| Crystal | Case | Theory | Remark | Log10 of the reaction probability per collision from the gas (300 °C, if the layer doesn't block it) |
|---|---|---|---|---|
| *Ir(CH₂CHCH₂)(CO)₃ → *Ir(CO)₃ + *CH₂CHCH₂ on Ir(211) (CH₂CHCH₂ precoverage 2.2 nm⁻²) | 1.82 nm² cell | harmonic transition-state theory on RPBE//rev-vdW-DF2 | only an estimate, as no saddle converged; may be too fast, as any rise to the separated fragments isn't counted | -5.3 |